We ran r²SCAN on AuGaO<sub>2</sub> (space group P6<sub>3</sub>/mmc) and found that its bulk elastic modulus is 179 GPa.

We ran r²SCAN on HfTi2Ni4As4 (space group Pm) and found that its bulk elastic modulus is 151 GPa.

When SrCaCoF<sub>7</sub> (space group Pnma) is calculated with r2SCAN+U, the bulk elastic modulus is 68 GPa.

When Ca<sub>2</sub>N<sub>2</sub>Se (space group P-1) is calculated with r²SCAN, the bulk elastic modulus is 59 GPa.

We ran r²SCAN on YBi<sub>3</sub>Ru<sub>4</sub>O<sub>14</sub> (space group R-3m) and found that its bulk elastic modulus is 192 GPa.

We ran r2SCAN+rVV10 on CuPdCl<sub>4</sub> (space group P-1) and found that its bulk elastic modulus is 20 GPa.

When ScAg<sub>3</sub>Al<sub>2</sub> (space group P6<sub>3</sub>/mmc) is calculated with r²SCAN, the bulk elastic modulus is 98 GPa.

When Mg<sub>4</sub>Pt<sub>5</sub>Cu (space group P4/mmm) is calculated with r²SCAN, the bulk elastic modulus is 149 GPa.

We ran r2SCAN+rVV10 on AgNbO(SeO<sub>3</sub>)<sub>2</sub> (space group Cmcm) and found that its bulk elastic modulus is 52 GPa.

We ran r²SCAN on CaPdIn<sub>6</sub> (space group P4/mmm) and found that its bulk elastic modulus is 55 GPa.

When CsZn2(BO3)Cl2 (space group R32) is calculated with r²SCAN, the bulk elastic modulus is 36 GPa.

When Y<sub>3</sub>Au<sub>4</sub> (space group R-3) is calculated with r²SCAN, the bulk elastic modulus is 96 GPa.

We ran r²SCAN on Ti4In3 (space group P6/mmm) and found that its bulk elastic modulus is 97 GPa.

We ran r²SCAN on Y<sub>4</sub>RuIr (space group C2/c) and found that its bulk elastic modulus is 67 GPa.

We ran r²SCAN on Ba1 O8 Ru1 V2 (space group C2/m) and found that its bulk elastic modulus is 56 GPa.

When Al1 Bi2 Hf3 Zr3 (space group P-62m) is calculated with r²SCAN, the bulk elastic modulus is 108 GPa.

We ran r²SCAN on ScVB3 (space group Cmcm) and found that its bulk elastic modulus is 227 GPa.

We ran r2SCAN+rVV10 on TlLuTe<sub>2</sub> (space group R-3m) and found that its bulk elastic modulus is 38 GPa.

We ran r²SCAN on La<sub>2</sub>MnPd<sub>4</sub>As<sub>3</sub> (space group P-4m2) and found that its bulk elastic modulus is 109 GPa.

We ran r²SCAN on Zr<sub>3</sub>InN (space group C2/m) and found that its bulk elastic modulus is 128 GPa.

When Ca2Au3Ga (space group Cm) is calculated with r²SCAN, the bulk elastic modulus is 72 GPa.

When Ti<sub>2</sub>Pd<sub>3</sub>Zn (space group P4mm) is calculated with r²SCAN, the bulk elastic modulus is 166 GPa.

We ran r²SCAN on HfZrS<sub>3</sub> (space group C2/m) and found that its bulk elastic modulus is 87 GPa.

We ran r²SCAN on BiZrGe<sub>2</sub>O<sub>8</sub> (space group I-4m2) and found that its bulk elastic modulus is 176 GPa.

We ran r2SCAN+rVV10 on SrCr<sub>4</sub>Se<sub>8</sub> (space group R-3m) and found that its bulk elastic modulus is 39 GPa.

We ran r²SCAN on Zr6NiBi2 (space group P-62m) and found that its bulk elastic modulus is 112 GPa.

When PtIn<sub>6</sub>Ge<sub>2</sub>O<sub>9</sub> (space group Fm-3m) is calculated with r²SCAN, the bulk elastic modulus is 140 GPa.

We ran r2SCAN+rVV10 on CsYbS<sub>2</sub> (space group P6<sub>3</sub>/mmc) and found that its bulk elastic modulus is 45 GPa.

When Ni<sub>3</sub>IrSb<sub>8</sub> (space group P2/m) is calculated with r²SCAN, the bulk elastic modulus is 102 GPa.

When TiTaMnCo (space group P4mm) is calculated with r²SCAN, the bulk elastic modulus is 204 GPa.

We ran r²SCAN on Ti4TaC4 (space group I4/m) and found that its bulk elastic modulus is 227 GPa.

We ran r²SCAN on Cu<sub>4</sub>Au<sub>4</sub>Al<sub>3</sub> (space group I4/mmm) and found that its bulk elastic modulus is 150 GPa.